DFT results

rutile TiO$_2$ in P4$_2$/mnm, No. 136, -3% (001) biaxial strain, out-of-plane dimension fixed / DFT-PBEsol / static dielectric constant: 114.0 [experiment: unstrained TiO2 (rutile, P42/mnm): static permittivity 173 (single crystal, along the principal crystal axis)]
zinc blende CdS, +2% isotropic strain within the (001) plane / DFT-PBE (remark: doubtful) / static dielectric constant: 10.5 [experiment: unstrained CdS (P63mc): static permittivity 9.53 (single crystal, SAW substrate)]